According to r2SCAN+rVV10, hexafluoroacetylacetone (enol) adsorbed on bare anatase TiO2(101) (intact molecule, surface coverage 0.86 nm^-2) (remark: at best metastable, as a reacted form is lower in r2SCAN+rVV10) has a shortest F_ads–Ti_surf bond distance of 2.49 Å, a shortest O_ads–Ti_surf bond distance of 1.93 Å, a shortest C_ads–O_surf bond distance of 1.43 Å, a largest change in d(C–C) from the free to the adsorbed molecule of 0.141 Å, a maximum change in C–O bond length upon adsorption of 0.093 Å and a maximum change in C–F bond length upon adsorption of 0.070 Å.

At the r2SCAN+rVV10 level, HfF<sub>4</sub> adsorbed on a bare TiN(100) slab (intact molecule, surface coverage 0.86 nm^-2) shows a shortest F_ads–Ti_surf bond distance of 2.22 Å, a shortest Hf_ads–N_surf bond distance of 1.96 Å and a maximum change in Hf–F bond length upon adsorption of 0.128 Å.

According to rev-vdW-DF2, SiCl2F2 adsorbed on Si/Ti-terminated C54-TiSi2(131) (axes a < b < c) has a smallest bond length between F of the adsorbate and Ti of the surface of 2.25 Å, a longest intra-adsorbate F-Si bond length of 1.62 Å and a longest intra-adsorbate Si-Cl bond length of 2.02 Å.

At the rev-vdW-DF2 level, SiHF on the Si/Ti-terminated (0001) surface of Ti<sub>5</sub>Si<sub>3</sub> (remark: the program warned about an electronic state) shows a smallest bond length between F of the adsorbate and Ti of the surface of 2.13 Å, a smallest bond length between Si of the adsorbate and Ti of the surface of 2.43 Å, a smallest bond length between H of the adsorbate and Ti of the surface of 2.02 Å, a F-Si bond length of the adsorbed species of 1.77 Å and a Si-H bond length of the adsorbed species of 1.58 Å.

At the r2SCAN+rVV10 level, MoF<sub>6</sub> adsorbate on the clean (0001) surface of titanium (intact molecule, surface coverage 0.84 nm^-2) (remark: the slab's magnetism is unchecked; the slab's magnetism is probably much exaggerated; at best metastable, as a reacted form is lower in r2SCAN+rVV10; a bond of the surface opens) shows a shortest F_ads–Ti_surf bond distance of 1.97 Å and a maximum change in Mo–F bond length upon adsorption of 0.326 Å.